First-principles data

r2SCAN meta-GGA run on interstitial molecular N2 in amorphous indium zinc oxide (In:Zn = 1:2), at the edge of a void, where it stays intact as N2 at net charge 0, neither N attached to a metal, electron chemical potential at the CBM, N2 gas reservoir (remark: a learned potential made the glass; not checked against measurements; without dispersion; one site in one model) finished: defect formation energy, q = 0 = 1.18 eV
B2GP-PLYP-D3(BJ)//ωB97X-D3(BJ) run on gas-phase dissociative electron attachment e⁻ + HfCp2Cl → HfCpCl + Cp⁻ (remark: not checked against measurements; a ground state's spin is unsure) finished: thermodynamic threshold energy at 0 K = 2.92 eV
RPBE-D3//r2SCAN+rVV10 run on AlMe2Cl adsorbed on bare α-quartz SiO2(0001), closed by siloxane bridges, coverage 0.70 per nm², intact (remark: not checked against measurements; counts from the monomer, though the vapour can be largely dimers) finished: adsorption energy E_ads (negative = exothermic) = -0.46 eV
optB88-vdW//rev-vdW-DF2 run on cyclo[C(C(C)(CH2))CCHC(CH3)(O)CHCH]* → cyclo[C(C(C)(CH2))CCC(CH3)(O)CHCH]* + H* on Ru(10-11) (remark: the same calculation in rev-vdW-DF2 missed its lab check) finished: intrinsic activation energy of the surface step, from the adsorbed reactant = 0.63 eV